| crystal | system | functional | remark | shortest bond from adsorbate B to surface O [Å] | shortest H-bond distance r(H···Cl), surface O-H donor [Å] | largest change in B-Cl bond length on adsorption [Å] |
|---|---|---|---|---|---|---|
| BCl3 adsorbate on non-crystalline SiO2 with an areal density of 4.1 OH groups per nm² | molecularly adsorbed at 0.69 per nm² | r2SCAN+rVV10 | one small patch, and a learned potential made the glass; the surface is metastable, as it has a lower form | 1.53 | 2.31 | 0.152 |